Task: estimate the DFT (r2SCAN) result for a neutral oxygen vacancy in triclinic CaY$_7$Si$_3$O$_{16}$(AsO$_4$) in P1, No. 1.
Answer: change of the net moment by a vacancy 0.00 μB

Task: estimate the r2SCAN+rVV10 result for CsC5 in C2/c.
Answer: computed band gap 0.00 eV

Task: estimate the DD-r2SCANH with spin-orbit coupling result for γ-InSe in R3m, No. 160.
Answer: excess of the least direct gap over the band gap by DD-r2SCANH 0.00 eV

Q: What does DFT (PBEsol) give for a (10-12) slab of trigonal Zr$_3$Si$_2$C$_2$ in P-3m1, No. 164?
A: The surface energy is 1.52 J/m².